* aluminum (Al) (space group No. 225), (0 0 1) surface, 10.0 Å film: DFT (LDA) surface energy 1.14 J/m² [lab value: Al (Fm-3m): mean surface energy 1.1 J/m² (300 K, approximate)]